Simulation summary

| compound | case | method | remark | relative enthalpy ΔH at 298 K (isolated reactants taken as zero) [kJ/mol] |
|---|---|---|---|---|
| product complex for the gas-phase silylation reaction HfCl<sub>4</sub> + SiHCl<sub>3</sub> → Hf(SiCl<sub>3</sub>)Cl<sub>3</sub> + HCl | 2S+1 = 1 | ωB97M-V//ωB97X-D3(BJ) | not checked against measurements | 160.7 |
| reactant complex of the gas-phase ligand exchange Rh(C2H4)2Cp + AlH3 → RhH(C2H4)2 + AlH2Cp | 2S+1 = 1 | ωB97M-V//ωB97X-D3(BJ) | not checked against measurements | -69.9 |
| intermediate of the gas-phase reaction SiCl(CH3)3 + Si(NH2)4 → Si(CH3)3(NHSi(NH2)3) + HCl | singlet, whose only reacting bonds are the old H-N and the new Si-N; second reactant: a molecular model of an amino group; surface modeled: silicon nitride | r²SCAN-D4//ωB97X-D3(BJ) | not checked against measurements | 3.4 |
| the reactant complex of the gas-phase ligand exchange Pt(CH3)2(cod) + AlCl3 → Pt(CH3)(cod)Cl + Al(CH3)Cl2 | singlet; cod: 1,5-cyclooctadiene | PBE0-D3(BJ)//ωB97X-D3(BJ) | not checked against measurements | -103.1 |
| prereaction complex for gas-phase formation of MoO<sub>2</sub>(OOH)Cl and HCl from MoO<sub>2</sub>Cl<sub>2</sub> and H<sub>2</sub>O<sub>2</sub> by protonolysis | 2S+1 = 1 | ωB97M-V//ωB97X-D3(BJ) | not checked against measurements | -36.0 |
| reactant complex of the gas-phase protolysis MoOCl4 + (CH3)3CNH2 → MoO((CH3)3CNH)Cl3 + HCl | 2S+1 = 1 | ωB97M-V//ωB97X-D3(BJ) | not checked against measurements | -92.7 |
| product complex of the gas-phase protolysis Cu(iPr-amd) + CH3OH → Cu(CH3O) + HiPr-amd | singlet; HiPr-amd: N,N'-diisopropylacetamidine, iPr-amd: N,N'-diisopropylacetamidinate | ωB97M-V//ωB97X-D3(BJ) | not checked against measurements | -134.8 |
| the product complex of the gas-phase reaction Hf(N(CH3)2)4 + Si(NH2)4 → Hf(NHSi(NH2)3)(N(CH3)2)3 + HN(CH3)2 | singlet; second reactant: a molecular model of an amino group; surface modeled: silicon nitride | PW6B95-D3(BJ)//ωB97X-D3(BJ) | not checked against measurements | -108.6 |
| reactant complex of the gas-phase abstraction Ni(tmeda)Cl2 + H → Ni(tmeda)Cl + HCl | doublet; tmeda: tetramethylethylenediamine | ωB97M-V//ωB97X-D3(BJ) | not checked against measurements | -101.6 |
| gas-phase adduct of PtCl₂(CO) with CH₄ preceding oxidative addition to form PtH(CH₃)Cl₂(CO) | singlet | r²SCAN-D4//ωB97X-D3(BJ) | not checked against measurements | -46.5 |
| reactant complex of the gas-phase reaction Si(CH3)3(NHSi(CH3)3) + SiH3OH → Si(CH3)3(OSiH3) + Si(CH3)3(NH2) | singlet; second reactant: a molecular model of a lone silanol, in its smallest model; surface modeled: silica | r²SCAN-D4//ωB97X-D3(BJ) | not checked against measurements | -31.3 |
| reactant complex of the gas-phase abstraction Ru(C2H5)Cp(CO)2 + NH2 → Ru(CH3CH)Cp(CO)2 + NH3 | spin multiplicity 2 | ωB97M-V//ωB97X-D3(BJ) | not checked against measurements | -10.0 |
| the product complex of the gas-phase ligand exchange GeCl4 + Al(C2H5)3 → GeCl3CH2CH3 + Al(C2H5)2Cl | singlet | PBE0-D3(BJ)//ωB97X-D3(BJ) | not checked against measurements | -181.6 |
| product complex of the gas-phase reaction CoCp2 + SiH(NH2)3 → CoHCp + Si(NH2)3(cyclo[CHCHCHCHCH]) | doublet; second reactant: a molecular model of a hydride on nitride; surface modeled: silicon nitride | PW6B95-D3(BJ)//ωB97X-D3(BJ) | not checked against measurements | 66.5 |
| product complex of the gas-phase protolysis MoCp(CO)2(NO) + HI → MoI(CO)2(NO) + CpH | 2S+1 = 1 | r²SCAN-D4//ωB97X-D3(BJ) | not checked against measurements | 16.1 |
| the reactant complex of the gas-phase insertion WCl5 + SiF2 → W(SiClF2)Cl4 | doublet | PW6B95-D3(BJ)//ωB97X-D3(BJ) | not checked against measurements; strong spin-orbit coupling is left out | -38.3 |
| reactant complex of the gas-phase reaction Si(CH3)3(NHSi(CH3)3) + HOSiH2OSiH2OH → Si(CH3)3(OSiH2OSiH2OH) + Si(CH3)3(NH2) | singlet; second reactant: a molecular model of a pair of neighbouring silanols; surface modeled: silica | PW6B95-D3(BJ)//ωB97X-D3(BJ) | not checked against measurements | -45.2 |
| post-reactive complex in the gas-phase reaction of InF₃ with HCl to give InClF₂ and HF | singlet | ωB97M-V//ωB97X-D3(BJ) | not checked against measurements | -118.1 |
| the product complex of the gas-phase abstraction Pt(CH3)2(cod) + OH → Pt(cyclo[CH2CH2CHCHCH2CHCHCH])(CH3)2 + H2O | doublet; cod: 1,5-cyclooctadiene | PW6B95-D3(BJ)//ωB97X-D3(BJ) | not checked against measurements | -142.4 |
| the reactant complex of the gas-phase ligand exchange RuF5 + SiH2Cl2 → RuHF4 + SiHCl2F | quartet | PW6B95-D3(BJ)//ωB97X-D3(BJ) | not checked against measurements | -83.8 |
| the product complex of the gas-phase ligand exchange RhF6 + SiH2Cl2 → RhClF5 + SiH2ClF | quartet | PBE0-D3(BJ)//ωB97X-D3(BJ) | not checked against measurements | -157.6 |
| intermediate of the gas-phase oxidative addition Ru(chd)(CO)2 + H2 → RuH2(chd)(CO)2 | singlet, with both the old and the new bonds; chd: 1,3-cyclohexadiene | ωB97M-V//ωB97X-D3(BJ) | not checked against measurements | -75.7 |
| the product complex of the gas-phase ligand exchange Ru(C2H5)Cp(CO)2 + AlI3 → RuCpI(CO)2 + Al(C2H5)I2 | singlet | PW6B95-D3(BJ)//ωB97X-D3(BJ) | not checked against measurements | -109.2 |
| product complex for the gas-phase abstraction reaction AlH(CH<sub>3</sub>)<sub>2</sub> + O → Al(CH<sub>3</sub>)<sub>2</sub> + OH | triplet spin state | r²SCAN-D4//ωB97X-D3(BJ) | not checked against measurements | -317.1 |